Task: estimate the r2SCAN ΔSCF on r2SCAN+rVV10 geometries result for a C atom (in C5H14OSbSiTe; bonded to 3 H and Si; one of 3 alike) of the adsorbed product of the step O-Sb(OEt)2* + Te(SiMe3)2 → O-Sb(OEt)(Te(SiMe3))* + SiMe3(OEt) (earlier: Sb(OEt)3 binds at O-H and loses OEt as EtOH) on (101) face of alpha-cristobalite SiO2 carrying 4.9 hydroxyls per square nanometre as single silanols (surface coverage 0.61 nm⁻²) (remark: its lab check passed, but had no case like this; the product may have lower forms; less sure, as electrons probably drifted into a level that the hole pulls down).
Answer: C 1s BE (vs. E_vac of the adsorbate-free surface, one-point calibration to experiment) 289.74 eV

Task: estimate the HSE06 on r2SCAN geometries result for an O atom (bonded to 3 Ga; 3.58 Å from the defect) at an O vacancy holding one H (charge -1; as H on metal; the missing O was bonded to 1 In and 2 Ga; nearest metals Ga at 1.7 Å, In at 1.9 Å, Ga at 2.1 Å, Ga at 3.1 Å and Ga at 3.6 Å) in amorphous indium-gallium oxide (1:5 In:Ga) (remark: such values missed their lab check; a learned potential made the glass; metals trap two of the electrons, and in HSE06 such forms are almost never as stable as charge +1).
Answer: electric quadrupole coupling constant C_Q of the O-17 nucleus 5.81 MHz

Task: estimate the r2SCAN meta-GGA result for an O atom (bonded to 2 In and 2 Zn; 3.98 Å from the defect) at an O vacancy (charge +2; the missing O was bonded to 1 In, 1 Ga and 2 Zn; nearest metals Zn at 2.1 Å, Zn at 2.3 Å, Ga at 2.3 Å, In at 2.6 Å and Ga at 2.9 Å) in amorphous multicomponent oxide with In, Ga and Zn cations in a mole ratio of 1:1:4 (remark: such values missed their lab check; a learned potential made the glass).
Answer: electric quadrupole coupling constant C_Q of the O-17 nucleus 2.63 MHz and electric-field-gradient (EFG) asymmetry η 0.78

Task: estimate the HSE06 on r2SCAN geometries result for an O atom (bonded to 4 Zn at 1.92 to 1.97 Å) in amorphous indium-zinc oxide (1:5 In:Zn) (quenched sample no. 4, free of defects) (remark: such values missed their lab check; a learned potential made the glass).
Answer: electric quadrupole coupling constant C_Q of the O-17 nucleus 1.60 MHz

Q: What does HSE06 + transition-state theory with a kT/h prefactor give for an O vacancy near the interface of SiO2 on the polar faces of 4H-SiC (5.6 Å into the amorphous SiO2 from interface 2, the C face, (000-1), of 4H-SiC against SiO2, total charge 0, reaction: Si-Si + H2O → Si-OH + H-Si) (remark: one path at one site in one model; an end point may not be fully relaxed; not checked against measurements)?
A: The log10(k_forward [s⁻¹]), ZPE included, at 125 °C is -9.2, the log10(k_forward [s⁻¹]), ZPE included, at 400 °C is 0.0, the log10 of the ZPE-corrected reverse rate constant in s⁻¹ at 125 °C is -24.9 and the log10 of the ZPE-corrected reverse rate constant in s⁻¹ at 400 °C is -9.2.

Q: What does B2GP-PLYP-D3(BJ)//ωB97X-D3(BJ) give for the gas-phase ion-pair formation e⁻ + Mn(OH)(acac) → Mn(OH)⁺ + acac⁻ + e⁻ (acac: acetylacetonato) (remark: not checked against measurements)?
A: The thermodynamic threshold energy at 0 K is 9.22 eV.

Q: What does r2SCAN meta-GGA give for interstitial H (charge -1; with two electrons trapped on metals) in amorphous indium-gallium oxide (1:2 In:Ga) (remark: not checked against measurements; a learned potential made the glass; without the cell's charged background, about 0.2 eV higher per unit of positive charge; with the core hole its sign may differ; some sites may ionize in a larger cell; some sites aren't minima in HSE06; most sites include a lasting rearrangement of the glass; most sites are probably less stable than at charge +1)?
A: The mean of 33 per-site averages of the initial-state O 1s XPS binding energy shift for non-hydroxyl oxygen within 4 Å of the defect, with respect to the same atoms in its absence is -0.03 eV, the initial-state O 1s core-electron binding energy shift (ΔCEBE) from the same atoms in the defect-free host, averaged over non-hydroxyl O within 4 Å of the defect, minimum of 33 sites sampled is -0.24 eV and the initial-state O 1s core-level shift (CLS) in binding energy, averaged over non-OH O within a 4 Å radius of the defect versus the same atoms in the pristine host, highest among 33 defect sites is 0.21 eV.

Task: estimate the DFT (PBEsol) result for hcp Ru Σ7 (21-30)[0001] symmetrical tilt grain boundary with Ar impurity (1 solute atom per 0.61 nm²) (remark: only its sign in r2SCAN was checked against measurements; the host has moments that may be an artifact).
Answer: change in Griffith work of interfacial separation per solute atom (Rice-Wang, negative if embrittling), solute at the energetically preferred site on either fracture surface -5.95 eV